| crystal | symmetry | case | method | remark | result |
|---|---|---|---|---|---|
| cubic scandium aluminum nitride Sc3AlN4 | Pm-3m | under 10 GPa pressure | PBEsol on HSE06 bands + SOC | - | directionally averaged electron mobility at 300 K 241.9 cm2/V·s; hole mobility μh at 300 K (averaged over directions) 163.3 cm2/V·s |
| orthorhombic Hg2Zn2SSeTe2 | Fmm2 | - | Stillinger-Weber (force field) | - | Hill shear modulus 21.33 GPa; Hill Young's modulus EH 57.42 GPa; maximum zone-centre phonon frequency ω_max of the modelled cell 403.6 cm-1; enthalpy of mixing ΔH_mix from the I-42m end members Hg4SSeTe2 and Zn4SSeTe2 6.001 meV atom⁻¹; isotropic Poisson ratio (VRH) 0.346; polycrystalline P-wave velocity 3.633 km/s |
| rhombohedral cadmium mercury zinc selenide CdHg4Zn3Se8 | R3m | - | PBEsol | - | incompressibility 55 GPa |
| SrCu2GeSi | I4mm | on the lattice of SrAg2GeSi | PBEsol | - | DOS near EF (about ±0.2 eV) 0.357 states/eV per atom; free-carrier plasma energy averaged over all directions 5.401 eV; ab-plane unscreened plasma frequency 4.910 eV; ħω_p,c 6.268 eV; bulk resistivity × MFP, directional mean 13.60 10⁻¹⁶ Ω m²; basal-plane ρλ 15.47 10⁻¹⁶ Ω m² |
| monoclinic potassium lead hafnium telluride K2PbHfTe4 | P2/m | - | r2SCAN+rVV10 | - | calculated band gap 0.5 eV |
| orthorhombic Au3PSe4 | Pmn21 | - | LDA | doubtful: it includes the strain energy of another functional's geometry | E_form 0.1 eV/atom |
| monoclinic AlB3N3Sb | Cm | - | vdW-DF2 | - | DOS near EF (about ±0.2 eV) 0.101 states/eV per atom |
| monoclinic PtHfSe2Te2 | Pm | - | r2SCAN+D3(BJ) | without LO-TO splitting | maximum zone-center phonon frequency (no LO-TO splitting) 246 cm-1 |